a-InGaZnO<sub>4</sub> at a low density of 5.53 g/cm³, Zn atom (neighbours O at 1.85, 1.96, 1.99 and 2.04 Å; nearest metal In at 3.08 Å; 3.91 Å from the defect) at interstitial H (charge 0; as H on metal; nearest metals Zn at 1.7 Å, Zn at 1.7 Å, Ga at 3.0 Å, Zn at 3.3 Å and In at 3.4 Å) / r2SCAN (remark: a learned potential made the glass; the structure isn't a minimum in HSE06; the isotropic part lacks core polarization; this form is never the stable one in HSE06) / isotropic ⁶⁷Zn hyperfine coupling constant 11.7 MHz / ⁶⁷Zn hyperfine principal value (smallest in magnitude) 8.8 MHz / intermediate-magnitude principal value of the ⁶⁷Zn hyperfine tensor 10.4 MHz / largest-magnitude principal value of the ⁶⁷Zn hyperfine tensor 15.8 MHz